First-principles data

- AlGa₅Te₅Se, nanosheet: DFT-PBE ionisation energy 5.22 eV
- germanium monosulfide, nanosheet: r2SCAN+rVV10 ionisation energy 5.33 eV
- vacancy-ordered double perovskite Cs2TeCl6 [Fm-3m], (111) surface, 12.5 Å film: DFT-HSE06 computed lowest direct band-gap energy E_dir 3.767 eV
- CuPt-ordered InGaAs2 [R3m], (11-20) surface, 4.2 Å film: DFT-PBE conduction band minimum below the vacuum level 3.34 eV